PET-OMat-S (machine-learned potential) gives Nb8CuNi3Ga12 (R-3m, No. 166) a G_Hill of 95.01 GPa, an isotropic Young's modulus in the Voigt–Reuss–Hill (VRH) scheme of 236.6 GPa, an elastic modulus C11 of 270.0 GPa, an elastic modulus C12 of 85.27 GPa, an elastic modulus C13 of 94.99 GPa and an elastic modulus C33 of 305.9 GPa.
MACE-MPA-0 (machine-learned potential) predicts that W2B3 (Cmcm, No. 63) (at the lattice parameters of Cr2B3) has a G_Hill of 387.7 GPa, an isotropic Young's modulus in the Voigt–Reuss–Hill (VRH) scheme of 986.8 GPa, a νH of 0.273, a polycrystalline longitudinal sound velocity of 8.521 km/s, a polycrystalline shear wave velocity of 4.765 km/s and a θD from elastic constants of 796.9 K.
MACE-MPA-0 (machine-learned potential) gives U2PtC2 (I4/mmm) a G_Hill of 59.76 GPa, an isotropic Young's modulus in the Voigt–Reuss–Hill (VRH) scheme of 159.7 GPa, an elastic modulus C11 of 228.1 GPa, an elastic modulus C12 of 160.3 GPa, an elastic modulus C13 of 101.8 GPa and an elastic modulus C33 of 274.9 GPa.
PET-OMat-S (machine-learned potential) predicts that RhGa2Al6 (P-62m, No. 189) has a G_Hill of 30.58 GPa, an isotropic Young's modulus in the Voigt–Reuss–Hill (VRH) scheme of 81.78 GPa, an elastic modulus C11 of 145.3 GPa, an elastic modulus C12 of 54.27 GPa, an elastic modulus C13 of 68.94 GPa and an elastic modulus C33 of 91.87 GPa.